| formula | case | functional | remark | calculated bandgap energy [eV] | measured |
|---|---|---|---|---|---|
| t-Se | +1.5% shear strain between [11-20] and [0001] | r²SCAN+D3(BJ) | doubtful: it relaxed to a cell whose proportions differ from the given one's by over 8% | 1.06 | unstrained Se (P3121): band gap = 1.8 eV (0 K) |